Q: What does DFT (LDA) give for neutral Sn(i) in Sr2SnI6 (R-3m, rhombohedral) (36-atom supercell, referenced to the pure elements) (remark: doubtful: it includes the strain energy of another functional's geometry)?
A: The formation enthalpy is 2.46 eV.

Q: What does DFT-PBEsol give for a neutral Mg interstitial in Mg2Cd3HgTe6 (P-4m2) (24-atom cell, from the pure elements) (remark: doubtful)?
A: The formation enthalpy is -0.31 eV.

Task: estimate the DFT-PBEsol result for a neutral O interstitial in LuH3 (P-3c1) (24-atom cell, H-rich).
Answer: formation enthalpy -2.98 eV

Task: estimate the DFT-PBEsol result for neutral C(i) in Ti3HfCN3 (Amm2, orthorhombic) (32-atom supercell, referenced to the pure elements).
Answer: formation enthalpy 5.22 eV

Task: estimate the PBEsol+D3(BJ) result for neutral O(i) in SrAl2S4 (Cccm, orthorhombic) (28-atom supercell, referenced to the pure elements) (remark: doubtful: it includes the strain energy of another functional's geometry).
Answer: formation enthalpy -1.24 eV

Q: What does DFT-r2SCAN give for neutral Vac(Ru) (14-fold site) in V2MoRu3 (P4/mmm, tetragonal) (24-atom supercell, referenced to the pure elements)?
A: The formation enthalpy is 1.70 eV.

Task: estimate the DFT-HSE06 result for neutral Bi(Te) in La2BiTe (I41/amd, tetragonal) (32-atom supercell, referenced to the pure elements) (remark: doubtful: it includes the strain energy of another functional's geometry).
Answer: formation enthalpy 0.94 eV

Q: What does r2SCAN+rVV10 give for neutral N(i) in Hf2TiPt9 (P4/mmm, tetragonal) (24-atom supercell, referenced to the pure elements)?
A: The formation enthalpy is 2.49 eV.